Calculated properties

baddeleyite-type HfO₂, point defect Rhᵢ, total magnetic moment 1 μB for q = +2 and 0 μB for q = +1 by DD-r2SCAN (remark: the host also self-traps holes; such barriers missed their lab check, and real ones can be far lower) -> hole capture barrier Eb (classical, CCD, initial charge state q = +1) 1.05 eV, Eb (Marcus), hole capture, q = +1 0.81 eV